DFT results

crystal, symmetry, system, functional, result
SrTh2H6, "P-3m1, no. 164", -, r2SCAN meta-GGA, shear modulus 25 GPa; Young's modulus 67 GPa
Fe3Si5, I4/mcm, no spin, r2SCAN meta-GGA, density 5.08 g/cm³; cohesive energy 4.49 eV/atom; states at Fermi level 0.018 per eV per atom
CoGa2Al, "Cmcm, no. 63", -, r2SCAN meta-GGA, shear modulus 59 GPa; Young's modulus 152 GPa
BaBe2N2, "I4/mcm, no. 140", -, r2SCAN meta-GGA, density 4.53 g/cm³; energy above competing phases -109 meV/atom; cohesive energy 4.99 eV/atom